First-principles data

| compound | space group | method | computed electronic band gap [eV] |
|---|---|---|---|
| CsSc$_{3}$Te$_{5}$ | #12 | G0W0 with spin-orbit coupling | 1.3 |
| ClIPtRhSe$_{2}$ | #2 | rev-vdW-DF2 | 0.0 |